{"compound": "bare α-Al2O3(0001)", "system": "C atom (bonded to H, C and S; C-C 1.39 Å, C-S 1.70 Å) of intact adsorbed thiophene, coverage 0.73 per nm²", "method": "HSE06 ΔSCF on r2SCAN+rVV10 geometries", "remark": "not checked against measurements", "core-level C 1s binding-energy shift (relative to C bonded to H, C and S in gaseous thiophene) [eV]": 0.31}
{"compound": "reaction 3/2 Zn(C2H5)2(g) + 1/2 [RhCl3]2(g) → Rh(s) + 3/2 ZnCl2(g) + 3/2 C2H4(g) + 3/2 C2H6(g)", "method": "optB88-vdW//rev-vdW-DF2", "remark": "this method missed its lab check, putting depositions too far uphill", "electronic reaction energy [eV]": -3.83, "reaction free energy with each gas at 1 bar (200 °C) [eV]": -5.32, "reaction free energy with each gas at 1 bar (300 °C) [eV]": -5.61, "reaction free energy with each gas at 1 bar (400 °C) [eV]": -5.90}
{"compound": "intact O₂ molecule in the interstitial space of amorphous In–Ga–Zn oxide (In/Ga/Zn = 1/1/4)", "system": "Fermi level at the conduction band minimum, against O2 gas", "method": "HISS", "remark": "a learned potential made the glass; not checked against measurements, and a related check on crystals missed; without dispersion", "standard deviation over sites beside voids of the formation energy (charge 0) [eV]": 0.32, "standard deviation over sites beside voids of the formation energy (charge -1) [eV]": 0.38, "standard deviation over sites beside voids of the formation energy (charge -2) [eV]": 0.21}
{"compound": "SrRh₂Ge₂", "space_group": "I4/mmm", "system": "r2SCAN structure", "method": "r2SCAN + spin-orbit coupling + Boltzmann transport with a constant mean free path", "remark": "not checked against measurements", "transverse orbital magnetoresistance Δρ/ρ (averaged over three axes, with field times mean free path at 100 T nm) [%]": 0.59, "transverse orbital magnetoresistance Δρ/ρ (averaged over three axes, with field times mean free path at 1000 T nm) [%]": 18, "longitudinal orbital magnetoresistance Δρ/ρ (averaged over three axes, with field times mean free path at 100 T nm) [%]": 0.11, "longitudinal orbital magnetoresistance Δρ/ρ (averaged over three axes, with field times mean free path at 1000 T nm) [%]": 3.7}
{"compound": "OH on the (111) face of fluorinated bixbyite Y₂O₃ with 3.1 bridging F/nm²", "system": "coverage 0.52 per nm², intact", "method": "r2SCAN+rVV10", "remark": "the gap nearly closes, so it's sensitive to the cell and method; a bond of the surface opens", "net Bader charge on the adsorbate [e]": -0.80, "vacuum level shift on adsorption [eV]": -0.04, "magnitude of the adsorbate's Hirshfeld spin moment [μB]": 0.00}
{"compound": "GaAs (F-43m) with O on 1.56% of the As sites (3.4×10²⁰ cm⁻³)", "system": "periodic array of neutral dopants, at the undoped r2SCAN lattice, no spin-orbit coupling", "method": "LAK on r2SCAN geometries", "remark": "not checked against measurements", "band velocity relative to the undoped band's (corrected for the array's band folding, conduction band, at the level that one electron per dopant would reach)": 0.77, "spectral weight kept by the unfolded band (conduction band, at the level that one electron per dopant would reach) [%]": 89, "share of the band on O (conduction band, at the level that one electron per dopant would reach) [%]": 3.1, "share of the band on the replaced atom before doping (conduction band, at the level that one electron per dopant would reach) [%]": 0.6}
{"compound": "the gas-phase ion-pair formation e⁻ + PHEt → PEt⁺ + H⁻ + e⁻", "method": "ωB97M-V//ωB97X-D3(BJ)", "remark": "not checked against measurements", "thermochemical threshold energy at 0 K [eV]": 10.46}
{"compound": "isolated Ru adatom on Ta(110) with 25% Cr in the top layer", "method": "RPBE", "remark": "the same calculation in r2SCAN+rVV10 missed its lab check on metal adatoms; the added element's arrangement is assumed", "adsorption energy from the free atom (negative if bound) [eV]": -6.446}
{"compound": "a-InGaZnO₄ (low density, 5.24 g/cc)", "system": "O atom (bonded to 2 In and 1 Ga at 1.83 to 2.15 Å), defect-free, quenched sample 1", "method": "HSE06 on r2SCAN geometries", "remark": "such values missed their lab check; a learned potential made the glass", "quadrupole coupling C_Q of ¹⁷O [MHz]": 5.34}
{"compound": "amorphous indium-zinc oxide (1:1 In:Zn)", "system": "O atom (bonded to 3 In and 1 Zn; 3.77 Å from the defect) at interstitial H (charge -1; as a hydroxyl; nearest metals In at 2.6 Å, Zn at 2.6 Å, In at 2.6 Å, Zn at 2.7 Å and In at 2.9 Å)", "method": "DFT (r2SCAN)", "remark": "such values missed their lab check; a learned potential made the glass; it may ionize in a larger cell; metals trap two of the electrons, and in HSE06 such forms are almost never as stable as charge +1", "quadrupole coupling C_Q of ¹⁷O [MHz]": -2.11, "field-gradient asymmetry η": 0.70}
{"compound": "clean Mo(110)", "system": "MoCl5 adsorbed on a full inhibitor layer of 1-hexyne (bound by BuCCH → C6H9* + ½ H2; 5.9 per nm²), less one molecule per cell,, 1.54 nm² cell", "method": "transition-state theory on rev-vdW-DF2//r2SCAN+rVV10", "remark": "not checked against measurements; it binds more strongly between the inhibitors; the adsorbed precursor is ionized, so this holds only at about one per cell; with estimated vibrations", "Arrhenius activation energy of molecular desorption (400 °C) [eV]": 0.91, "log10 of the rate constant of molecular desorption in s⁻¹ (250 °C)": 8.0, "log10 of the rate constant of molecular desorption in s⁻¹ (400 °C)": 10.0, "log10 of the rate constant of molecular desorption in s⁻¹ (550 °C)": 11.2}
{"compound": "adsorbed CF₃COOH on the hydroxylated (1̄11) surface of monoclinic ZrO₂, with 4.5 bridging OH groups per nm²", "system": "coverage 0.75 per nm², intact", "method": "ωB97M-V//r2SCAN+rVV10", "remark": "not checked against measurements; at best metastable, as a reacted form is lower in r2SCAN+rVV10; a bond of the surface opens", "adsorption energy (negative if bound) [eV]": -1.61}
{"compound": "gas-phase reaction V(OMe)4 → VH(OMe)3 + HCHO", "method": "PBE0-D3(BJ)", "remark": "not checked against measurements", "reaction enthalpy at 298 K [kJ/mol]": 231.1, "reaction entropy at 298 K and 1 bar [J/(mol K)]": 173}
{"compound": "pair of neutral Ga and Nb atoms in vacuum", "system": "lowest electronic state found, head-on collision, by centre-of-mass energy", "method": "scalar-relativistic ωB97M-V", "remark": "not checked against measurements", "distance of closest approach (at 1000 eV) [Å]": 0.612, "distance of closest approach (at 3000 eV) [Å]": 0.4341}
{"compound": "a-ZrSiO₄", "system": "reaction Zr-O + H2O → Zr-OH + H-O of one molecule with one Zr-O bond, at one 2.02 Å bond picked for a low product, with the attacked Zr bonded to 6 O, and the leaving O to 3 Zr at angles of 92° and 159° to the bond, in the product", "method": "r2SCAN+rVV10", "remark": "a learned potential made the glass; other bonds change too; the attacked bond doesn't fully break", "Bader charge of the attacked Zr [e]": 2.77, "Bader charge of the leaving O [e]": -1.31, "Bader charge of the molecule's O [e]": -1.31, "Bader charge of the transferred H [e]": 0.64}
{"compound": "beta-Ga₂O₃", "space_group": "C2/m", "system": "oxygen divacancy, on the O site with 3 Ga neighbours at a mean 1.91 Å and the O site with 3 Ga neighbours at a mean 1.87 Å, net spin 1 μB at charge +3 and 0 μB at charge +2, in a metastable form at charge +3", "method": "DFT (r2SCAN)", "remark": "one charge is never the lowest (negative U); the pair isn't bound at some charges; one charge would lose its carrier to a band", "mass-weighted displacement ΔQ between the charge states (+3/+2) [amu^½ Å]": 4.28, "largest displacement of an atom between the charge states (+3/+2) [Å]": 0.33}